{"formula": "an antiparallel bilayer of boron phosphide in Ab Ac stacking", "case": "sites lettered from the bottom, anions in capitals", "xc": "r2SCAN+rVV10", "remark": "not checked against measurements", "energy relative to Ab Ba stacking [meV per unit cell]": -5.72, "interlayer distance between facing atomic planes [angstrom]": 3.964}